{"compound": "Ag(111) on NaCl(001) (rock salt structure)", "method": "r2SCAN+rVV10 with HSE06 band edges", "Schottky barrier to the conduction band [eV]": 2.85, "observed": "Ag on NaCl: Schottky barrier for electrons = 4.3 eV (single crystal, evaporated Ag contact, photoelectric threshold and Fowler analysis, internal photoemission)"}
{"compound": "HfSSe/ZrSSe van der Waals heterostructure", "method": "HSE06 with r2SCAN's spin-orbit shift", "calculated bandgap of ZrSSe [eV]": 1.376, "calculated bandgap of HfSSe [eV]": 1.411}
{"compound": "film of Fm-3m Pt(111) on Pnma SrCaSi(001)", "method": "r2SCAN+rVV10", "remark": "this method failed a lab check: work of separation", "work of interfacial separation [J m-2]": 3.21}
{"compound": "a-Ti0.9Hf0.1O1.22N0.52/GaN gate stack", "method": "dielectric-dependent PBE0", "remark": "a learned potential made the glass", "calculated forbidden gap width of the dielectric [eV]": 3.217}
{"compound": "TiAl3 on diamond(001)", "method": "r2SCAN", "interfacial energy γ [J m-2]": 3.41}
{"compound": "R-3m CaGa2As2(10-14)/Fm-3m AgCl(100) interface", "method": "r2SCAN+rVV10 with HSE06 band edges", "valence band step from AgCl to CaGa2As2 [eV]": 2.72, "conduction band step from AgCl to CaGa2As2 [eV]": 0.76}
{"compound": "single-layer PbI2 contacted by Nb(110)", "method": "r2SCAN+rVV10 with HSE06 band edges", "remark": "the sheet didn't stay whole; this method failed a lab check: a barrier's change between two contacts, against spectra", "Schottky barrier to the valence band [eV]": 1.519}
{"compound": "S substituting for Si at the type-A NiSi2(111)/Si(111) interface", "system": "1.95×10¹⁴/cm²", "method": "r2SCAN", "remark": "a lone dopant may differ; an idealized interface; this method failed its lab check", "energy to transfer the dopant from the NiSi2 interior to the interface [eV]": -1.12, "ΔSBH for electrons (doped − undoped) [eV]": -0.27}
{"compound": "P21/m TiS3(001)/P63/mmc InSe(0001) interface", "method": "r2SCAN+rVV10 with HSE06 band edges", "valence band step from InSe to TiS3 [eV]": -0.26, "conduction band step from InSe to TiS3 [eV]": -0.30}
{"compound": "film of P4/nmm PaAs2(001) on Fm-3m PmPo(100)", "method": "r2SCAN+rVV10", "work of interfacial separation [J m-2]": 0.99, "shortest nearest-neighbour distance across the interface [Å]": 2.87, "work function of PaAs2 minus that of PmPo [eV]": 1.34}
{"compound": "I4/mmm In(001)/F-43m YPtSb(100) interface", "method": "r2SCAN+rVV10 with HSE06 band edges", "remark": "this method failed a lab check: a barrier's change between two metals on one substrate", "Schottky barrier to the conduction band [eV]": 0.64, "Schottky barrier to the valence band [eV]": 0.00}
{"compound": "film of I4/mcm W5Si3(110) on P63mc CuI(11-20)", "method": "r2SCAN+rVV10", "shortest nearest-neighbour distance across the interface [Å]": 2.31, "interfacial dipole energy [eV]": 0.67}
{"compound": "film of I41/amd YSi2(101) on Pnma BaCu2Se2(001)", "method": "r2SCAN+rVV10", "shortest nearest-neighbour distance across the interface [Å]": 2.30, "interfacial dipole energy [eV]": -1.42}
{"compound": "a-HfO2–IrMo interface", "method": "r2SCAN", "remark": "a learned potential made the glass; this method failed a lab check: effective work function on HfO₂", "effective work function of the metal on the dielectric [eV]": 4.232}
{"compound": "a-Al2O3–crystalline Cr interface", "method": "r2SCAN", "remark": "a learned potential made the glass", "metal work function after separation from the dielectric [eV]": 4.799, "unrelaxed Wad [J m-2]": 3.145}
{"compound": "Cr3Si on ZnTe(001)", "method": "r2SCAN", "interfacial energy γ [J m-2]": 1.88}
{"compound": "AuPb2 on diamond(110)", "method": "r2SCAN", "interfacial energy γ [J m-2]": 4.37}
{"compound": "P6/mmm YSi2(10-11) on P4/mmm NbIr(100)", "method": "r2SCAN+rVV10", "work of interfacial separation [J m-2]": 4.09, "shortest nearest-neighbour distance across the interface [Å]": 2.34, "work function of YSi2 minus that of NbIr [eV]": -0.39}
{"compound": "Fd-3m LaPt2(111)/P63/mmc GaSe(0001) interface", "method": "r2SCAN+rVV10 with HSE06 band edges", "remark": "this method failed a lab check: a barrier's change between two metals on one substrate", "Schottky barrier to the conduction band [eV]": 1.50, "Schottky barrier to the valence band [eV]": 0.29}
{"compound": "Pm-3m ScAl3(100) on I4/mmm TiAl3(001)", "method": "r2SCAN+rVV10", "work of interfacial separation [J m-2]": 3.05, "shortest nearest-neighbour distance across the interface [Å]": 2.57, "work function of ScAl3 minus that of TiAl3 [eV]": 0.05}
{"compound": "P-3m1 MgBr2(0001) on P-6c2 BaTiSi3O9(0001)", "method": "r2SCAN+rVV10", "work of interfacial separation [J m-2]": 0.21, "shortest nearest-neighbour distance across the interface [Å]": 3.20, "interfacial dipole energy [eV]": -0.15}
{"compound": "ZrNi3 on 4H-SiC(000-1)", "method": "r2SCAN with HSE06 band edges", "remark": "this method failed its lab check", "Schottky barrier to the conduction band [eV]": 1.51, "Schottky barrier to the valence band [eV]": 1.63}
{"compound": "P63/mmc Nb2AlC(0001) on R3m BaTiO3(11-20)", "method": "r2SCAN+rVV10 with HSE06 band edges", "remark": "this method failed a lab check: a barrier's change between two metals on one substrate", "Schottky barrier to the conduction band [eV]": 0.23, "Schottky barrier to the valence band [eV]": 3.44}
{"compound": "Fm-3m SrTe(100) on C2/c Y2MoO6(100)", "method": "r2SCAN+rVV10 with HSE06 band edges", "valence band step from Y2MoO6 to SrTe [eV]": 2.11, "conduction band step from Y2MoO6 to SrTe [eV]": 0.97}